Computed values

Compound & Symmetry & Theory & ΔEf [eV/atom] \\
\hline
Ti₂Ni₂GaBi & I4̄2d & SevenNet-l3i5 (machine-learned potential) & -0.40 \\
Al₂Ga₄N₂P₃As & P1 & r2SCAN & -0.48 \\
Pb₃PdO₄ & I4/mmm & PBEsol & -0.76 \\
Fe₅Rh₃ & Im3̄m & LDA & 0.10 \\